Simulation summary

r²SCAN gives PtSnZr$_{2}$ [C2/m] (2/2 SL) a density of states N(E) averaged over approximately E$_{F}$ ± 0.4 eV of 0.636 states/eV per atom. GGA-PBEsol predicts that HfZrO$_{4}$ [I4$_{1}$/a] has a mean atomic volume of 10.9 Å³/atom. OFR2 predicts that GaCuHf [P6$_{3}$/mmc] has an E$_{f}$ of -0.41 eV/atom. PET-OMat-S (machine-learned potential) gives Ti4GeBCP [P3m1] (1 + 1 superlattice) a polycrystalline shear modulus in the Voigt-Reuss-Hill approximation of 96.83 GPa, an E$_{VRH}$ of 239.0 GPa, a largest normal-mode wavenumber at the simulation cell's Brillouin-zone center of 606.6 cm^-1, a Poisson's ratio (Hill) of 0.234, an aggregate compressional wave velocity V$_{P}$ of 7.553 km/s and a transverse wave speed c$_{T}$ in a polycrystalline solid of 4.449 km/s. r2SCAN+D3(BJ) gives an atomically thin sheet of germanium monophosphide (GeP) (180°-twisted bilayer, P-on-Ge stacking) (remark: doubtful) an E$_{vac}$ − E$_{CBM}$ of 4.61 eV. HSE06+D3 gives an atomically thin sheet of LaFI$_{2}$ (2L, parallel, top-layer I over bottom-layer La) a calculated lowest direct bandgap of 3.800 eV and an interlayer binding energy of the bilayer of 0.139 J/m^2. HSE predicts that ordered TaZrInAl$_{0.5}$Ga$_{0.5}$ [#99] (3/3 superlattice) has an E$_{f}$ of -0.27 eV/atom. MS-PBEl gives CuPdTi$_{4}$ [Cmmm] (remark: doubtful: it includes the strain energy of another functional's geometry) an E$_{f}$ of -0.31 eV/atom.